First-principles data

[HSE06 ΔSCF on r2SCAN+rVV10 geometries] surface of dried amorphous SiO2, with exposed Si atoms under strain and 1.4 free OH per square nanometre, C atom (bonded to 3 H and C) of intact adsorbed BuSH, surface coverage 0.69 nm⁻² (remark: its lab check passed, but had no case like this; one small patch, and a learned potential made the glass; the surface is metastable, as it has a lower form): core-level C 1s binding energy (from the vacuum level of the adsorbate-free surface, calibrated to one measured line) = 290.28 eV
[HSE06 ΔSCF on r2SCAN+rVV10 geometries] β-Si3N4(0001) slab terminated by 6.0 NH2 and 6.0 NH per square nanometer of surface, C atom (in C9H24HfN3; bonded to 3 H and N; C-N 1.46 Å; one of 2 alike) of the adsorbed product of the step N-H* + Hf(NEtMe)4 → N-Hf(NEtMe)3* + HNEtMe, surface coverage 0.67 nm⁻² (remark: its lab check passed, but had no case like this; the product may have lower forms): core-level C 1s binding energy (from the vacuum level of the adsorbate-free surface, calibrated to one measured line) = 289.16 eV
[r2SCAN ΔSCF on r2SCAN+rVV10 geometries] clean (111) surface of rhodium, C atom (in C8H24N4Ta; bonded to 3 H and N; one of 8 alike) of reacted Ta(NMe2)5 (split into C8H24N4Ta (on Rh) and C2H6N (on Rh)), surface coverage 1.01 nm⁻² (remark: its lab check passed, but had no case like this; other products may be lower; the hole is probably overscreened in this small cell; a charge-transfer final state, so the main line may lie higher): core-level C 1s binding energy (from the Fermi level, calibrated to one measured line) = 286.11 eV
[r2SCAN ΔSCF on r2SCAN+rVV10 geometries] surface-hydroxylated m-HfO2(-111) (2.3 OH_t and 2.3 OH_br per nm²), C atom (in C5H7O2; bonded to O and 2 C; one of 2 alike) of reacted acetylacetone (enol) (split into C5H7O2 (on Hf) and H (on O)), surface coverage 0.76 nm⁻² (remark: its lab check passed, but had no case like this; other products may be lower; less sure, as electrons probably drifted into a level that the hole pulls down): core-level C 1s binding energy (from the vacuum level of the adsorbate-free surface, calibrated to one measured line) = 292.25 eV